Task: estimate the r²SCAN result for the niobium gold carbide Nb₂AuC in R3̄m (ε_biax = +1.5% in the (101̄0) plane).
Answer: lowest optical phonon at the zone centre (negative if imaginary) 70.42 cm⁻¹